Calculated properties

monoclinic (P21/c) ZrO2 with Si on 3.12% of the cation sites and Ce on 3.12% of the cation sites, stress-free, one quasi-random Zr30SiCeO64 cell; GGA-PBEsol (remark: not checked against measurements); relative energy with respect to the ferroelectric Pca2_1 phase: -43.0 meV per formula unit